Computed values

Q: What does r2SCAN+rVV10 on rescaled rev-vdW-DF2 geometries give for Sb_Al in γ-TiAl(110) (Al termination, depth 5.5 Å) (indices of the four-atom cell) (remark: the same calculation in rev-vdW-DF2 missed its lab check on pure metals; the slab may have a lower magnetic state)?
A: The Sb-on-Al defect formation energy E_f (chemical potentials: gas-phase SbH₃ − 3/2 H₂ for Sb, elemental solid for Al) is -1.18 eV.

Q: What does r2SCAN+rVV10 give for an O atom (bonded to C; 5.3 Å above the adsorbate-free surface's top heavy atom) of intact adsorbed Mo(CO)6 on clean (-111)-oriented monoclinic HfO₂ surface (coverage 0.76 per nm²)?
A: The interatomic distance between bonded O and C atoms is 1.14 Å.

Q: What does GGA-PBEsol give for the V_{Co}–Ag_{Co} complex in CaF2-type cobalt disilicide (in the lowest form on its migration path) (remark: not checked against measurements)?
A: The trace of the relaxation volume tensor is 6.2 Å3.

Q: What does RPBE//r2SCAN+rVV10 give for the reaction O-H* + BCl3 → O-BCl2* + HCl (first ligand exchange) on hydroxylated α-Al₂O₃(0001) with 15.3 bridging OH/nm² (1.37 nm² cell) (remark: not checked against measurements)?
A: The energy of adsorption before reaction, with negative values for bound states is -0.32 eV.

Task: estimate the ωB97M-V//ωB97X-D3(BJ) result for gaseous Ni(CO)(py) (name: carbonyl(pyridine)nickel) (remark: not checked against measurements).
Answer: adiabatic ionization energy 5.80 eV

Q: What does ωB97M-V//ωB97X-D3(BJ) give for the gas-phase dissociation Y(NH2) → Y + NH2 (remark: not checked against measurements; an atom's spin-orbit lowering may be too small)?
A: The bond dissociation energy at 0 K is 4.24 eV.

Q: What does HSE give for V_Mo with a neighbouring H adatom in free-standing 1L 2H-MoTe₂ (remark: the same atoms are lower as another defect; such values missed their lab check)?
A: The (0/1+) donor level above the valence band is 0.19 eV, the donor ionization energy (0/1+) is 1.38 eV, the vacuum-referenced (+1/0) charge transition level is -5.03 eV, the acceptor ionization energy (1-/0) is 0.84 eV, the (1-/0) acceptor level below the conduction band is 0.73 eV and the vacuum-referenced (0/-1) charge transition level is -4.38 eV.

Q: What does r2SCAN-D4//ωB97X-D3(BJ) give for the gas-phase dipolar dissociation e⁻ + BO(OH) → BO⁻ + OH⁺ + e⁻ (remark: not checked against measurements)?
A: The thermodynamic threshold (T = 0 K) is 16.60 eV.